DFT results

Task: estimate the TPSS result for R-phase FeBiO3 (remark: doubtful).
Answer: mean electron effective mass 5.55 electron masses

Q: What does GGA-PBE give for SnO2 (#180)?
A: The mean electron effective mass is 0.36 electron masses.
As measured, SnO2 (P42/mnm) has an electron mass of 0.3 m_e (density-of-states).

Q: What does r²SCAN give for SnPb5S4Se2 (#12) (-3% [010] uniaxial strain) (remark: doubtful: the gap is so narrow that the bands may be inverted)?
A: The mean electron effective mass is 0.15 electron masses.

Task: estimate the GGA-PBEsol result for ZrGeSi2O8 (#12).
Answer: mean electron effective mass 0.83 electron masses

Task: estimate the GGA-PBE result for GaInY2O6 (#187) ([11-20], [0001] shear strain component = +3.6%).
Answer: mean electron effective mass 0.37 electron masses

Q: What does GGA-PBEsol give for ZnMgSi2As4 (#82) (remark: doubtful: the result may have an error that comes from the set-up or the analysis)?
A: The mean electron effective mass is 0.15 electron masses.

Q: What does r2SCAN+D4 give for Cu2AlGaO4 (Imm2) (-1% biaxial strain in the (001) plane)?
A: The mean electron effective mass is 0.59 electron masses.

Task: estimate the r²SCAN result for CrO (#131) ((001) biaxial strain, ε∥ = +1.6%, ε⊥ = 0) (remark: doubtful).
Answer: mean electron effective mass 1.01 electron masses